Simulation summary

transition-state theory on ωB97M-V//r2SCAN+rVV10 run on F-terminated amorphous HfO2 (6.7 F nm⁻²), reaction F* + HfCl4 → Cl* + HfFCl3, in-plane cell area 1.19 nm², pressure of the gas 10 Pa (remark: r2SCAN+rVV10 missed its lab check on sticking probabilities; one patch of a glass that a learned potential made; the saddle may be that of another motion; the slab has a lower form) finished: log10(k_−1/s⁻¹) for the reverse step at 250 °C = 5.8
transition-state theory on ωB97M-V//r2SCAN+rVV10 run on model SiOCH: methylated a-SiO2, 2.8 Si-CH3 nm⁻², 1.4 OH nm⁻², tricarbonyl(trimethylenemethane)ruthenium adsorbed on a full inhibitor layer of 1,3-diisopropylimidazol-2-ylidene (bound by IiPr + H* → C9H17N2*; 0.7 per nm²), simulation cell cross-section 1.45 nm² (remark: not checked against measurements; one patch of a glass that a learned potential made; the slab may have a lower form; with estimated vibrations) finished: log10 of the molecular desorption rate constant in s⁻¹ at 150 °C = 11.7, log10 of the molecular desorption rate constant in s⁻¹ at 250 °C = 12.8
transition-state theory on rev-vdW-DF2//r2SCAN+rVV10 run on clean (111) facet of Cu, bis(ethylbenzene)molybdenum adsorbed, in-plane cell area 1.48 nm², pressure of the gas 10 Pa (remark: this method missed its lab check on desorption; a structure isn't fully relaxed; crowded by its periodic images; the adsorbed molecule is an ion) finished: lg θeq for molecular adsorption at 250 °C, with no reactions considered = -1.5
RPBE//r2SCAN+rVV10 run on bare NiSi(010) surface, indexed in Pnma with b as the shortest axis, reaction Hf(NMe2)4 → Hf(NMe2)3* + NMe2* (with further changes of bonds; Hf(NMe2)4 = tetrakis(dimethylamido)hafnium), simulation cell cross-section 1.13 nm² (remark: not checked against measurements; other bonds change too; the slab has a lower form) finished: ΔEr for forming the adsorbed products from the non-interacting reactants = 0.34 eV
RPBE//r2SCAN+rVV10 run on W(110) surface covered by half a monolayer of oxygen on triply coordinated sites in a (2×1) pattern, reaction Ru(tmm)(CO)3 → C7H5O3Ru* + H* (by C-H scission, on the surface's metal atoms; Ru(tmm)(CO)3 = tricarbonyl(trimethylenemethane)ruthenium), simulation cell cross-section 1.13 nm² (remark: not checked against measurements) finished: ΔEr for forming the adsorbed products from the non-interacting reactants = 1.03 eV
rev-vdW-DF2//r2SCAN+rVV10 run on θ-TaN(0001) (full NH layer at the lattice positions of the next N), reaction N-H* + MoO2Cl2 → N-MoOCl2(OH)*, simulation cell cross-section 0.89 nm² (remark: r2SCAN+rVV10 missed its lab check on barriers; crowded by its periodic images; its electronic state is in doubt; the adsorbed molecule is an ion) finished: ETS − EIS, with the adsorbed state as initial state (IS) = 1.06 eV
r2SCAN+rVV10 run on (2×2) oxygen-covered Ru(0001) surface (¼ ML in threefold hcp sites), simulation cell cross-section 1.76 nm² finished: work function Φ = 5.29 eV
transition-state theory on rev-vdW-DF2//r2SCAN+rVV10 run on Mo(110), with half a layer of O in threefold hollows (2×1), reaction [C4H9S]* + Hf(NMe2)4 → NMe2* + [C4H9S]Hf(NMe2)3 (Hf(NMe2)4 = tetrakis(dimethylamido)hafnium) at a full inhibitor layer of butanethiol (bound by BuSH → C4H9S* + ½ H2; 5.0 per nm²), less one molecule per cell,, 1.82 nm² cell, gas at 10 Pa (remark: not checked against measurements; a higher saddle may lie on the way; an inhibitor lifts off the surface, over an unknown barrier; from a constrained structure, not a true saddle; the reference layer relaxed to a lower form; with estimated vibrations) finished: decadic logarithm of the rate coefficient in s⁻¹ for reaction out of the adsorbed state at 250 °C = -24.3
optB88-vdW//r2SCAN+rVV10 run on bare TiN(100), reaction AlHMe2 → C2H6Al* + H* (by C-H scission, on the surface's metal atoms; AlHMe2 = hydridodimethylaluminium) at a full inhibitor layer of aniline (bound by aniline → C6H6N* + ½ H2; 4.5 per nm²), 1.78 nm² cell (remark: not checked against measurements; other bonds change too) finished: ΔEr for forming the adsorbed products from the non-interacting reactants = 0.86 eV
HSE06-D3(BJ)//r2SCAN+rVV10 run on Si(100)-(2×1):Cl with one Cl per dimer atom, reaction MoCl5 → MoCl4(Cl)* + Cl* (in which the surface's Si-Cl bond parts, with what it took from the surface in brackets), simulation cell cross-section 1.18 nm² (remark: r2SCAN+rVV10 missed its lab check on barriers) finished: ETS − EIS, with the adsorbed state as initial state (IS) = 0.81 eV, transition-state energy relative to the separated reactants = 0.29 eV
transition-state theory on optB88-vdW//r2SCAN+rVV10 run on wurtzite-type CoO(0001) surface with a bridging OH coverage of 5.7 nm⁻² (model of the native oxide of Co), HfCl4 adsorbed on a full inhibitor layer of butylphosphonic acid (bound by BuPO3H2 → PC4H10O3* + H*; 2.8 per nm²), less one molecule per cell,, in-plane cell area 1.40 nm², pressure of the gas 10 Pa (remark: not checked against measurements; this method nearly closes the oxide's gap; with estimated vibrations) finished: lg θeq for molecular adsorption at 250 °C, with no reactions considered = 0.0
rev-vdW-DF2//r2SCAN+rVV10 run on (0001)-oriented 4H-SiC whose topmost Si atoms each carry one chemisorbed H, reaction Ru(PhEt)(Et-chd) → Ru(PhEt)* + Et-chd (Ru(PhEt)(Et-chd) = (1-ethyl-1,4-cyclohexadiene)(ethylbenzene)ruthenium), simulation cell cross-section 0.98 nm² (remark: not checked against measurements; on the hexagonally stacked one of this polytype's two terraces) finished: ΔEr for forming the adsorbed products from the non-interacting reactants = 0.24 eV, E(separated products) − E(separated reactants) = 0.72 eV, energy of desorption of the volatile product = 0.47 eV